DFT results

amorphous InGaZnO4 with a low mass density of 5.24 g cm⁻³, In atom (neighbours O at 2.09, 2.12, 2.12, 2.29 and 2.34 Å; nearest metal Zn at 3.10 Å; 2.35 Å from the defect) at an O vacancy (charge +1; the missing O was bonded to 2 In, 1 Ga and 1 Zn; nearest metals Ga at 1.8 Å, Zn at 2.3 Å, In at 2.4 Å, In at 3.1 Å and Ga at 3.7 Å) / LAK on r2SCAN geometries (remark: a learned potential made the glass; this form is never the stable one in HSE06) / net s spin on the atom (in its PAW sphere): 0.005 electrons / net p spin on the atom (in its PAW sphere): 0.000 electrons / net d spin on the atom (in its PAW sphere): 0.001 electrons
amorphous Ga-Zn-O with Ga:Zn = 1:1, Ga atom (neighbours O at 1.82, 1.91 and 1.99 Å; nearest metal Zn at 2.81 Å; 2.94 Å from the defect) with the most spin in its sphere at an O vacancy holding one H (charge 0; as H on metal; the missing O was bonded to 2 Ga and 1 Zn; nearest metals Ga at 1.8 Å, Zn at 2.0 Å, Ga at 2.9 Å, Zn at 3.0 Å and Zn at 3.1 Å) / DFT (r2SCAN) (remark: a learned potential made the glass; this form is never the stable one in HSE06) / net s spin on the atom (in its PAW sphere): 0.118 electrons / net p spin on the atom (in its PAW sphere): 0.107 electrons / net d spin on the atom (in its PAW sphere): 0.007 electrons
amorphous Ga-Zn-O with Ga:Zn = 1:5, Zn atom (neighbours O at 1.90, 1.98, 1.99 and 2.09 Å; nearest metal Zn at 2.66 Å; 2.4 Å from the defect) at interstitial H (charge 0; as H on metal; nearest metals Zn at 1.7 Å, Zn at 1.8 Å, Zn at 2.4 Å, Zn at 2.7 Å and Zn at 3.4 Å) / LAK on r2SCAN geometries (remark: a learned potential made the glass; the structure isn't a minimum in HSE06; this form is never the stable one in HSE06) / net s spin on the atom (in its PAW sphere): -0.004 electrons / net p spin on the atom (in its PAW sphere): -0.005 electrons / net d spin on the atom (in its PAW sphere): 0.000 electrons
amorphous Ga-Zn oxide (Ga:Zn = 5:1), O atom (neighbours Ga at 1.86 Å (which has 3 O), Ga at 1.86 Å (5 O), Ga at 2.00 Å (6 O); 2.69 Å from the defect) at an O vacancy (charge +1; the missing O was bonded to 3 Ga; nearest metals Ga at 1.7 Å, Ga at 1.9 Å, Ga at 2.1 Å, Ga at 2.8 Å and Zn at 3.1 Å) / LAK on r2SCAN geometries (remark: a learned potential made the glass; this form is never the stable one in HSE06) / net s spin on the atom (in its PAW sphere): 0.006 electrons / net p spin on the atom (in its PAW sphere): 0.036 electrons